First-principles data

formula  space group  case  method  remark  magnetic moment [μB/atom]
Cu2NiV3O8  C2/m  -  r²SCAN  -  0.09
TiNbO<sub>4</sub>  I-4m2  -  r²SCAN  -  0.13
ordered Sr<sub>0.5</sub>Ca<sub>0.5</sub>RuO<sub>3</sub>  I-42m  +3% (001) biaxial strain  GGA-PBEsol  doubtful  0.00
Cr2ZrCN2  I4mm  -  GGA-PBEsol  -  0.58
Na<sub>4</sub>CuPdF<sub>8</sub>  P-1  +1.6% (100) biaxial strain  r²SCAN  -  0.07
Pb3SnRu2O9  P4/mmm  +2% biaxial strain in the (100) plane  WC  -  0.21
Mo4FeCoB4  P4/m  -1% biaxial strain in the (110) plane  r2SCAN+rVV10  -  0.34
Fe2Pt3Co3  Cmmm  at 20 GPa  GGA-PBE  -  1.41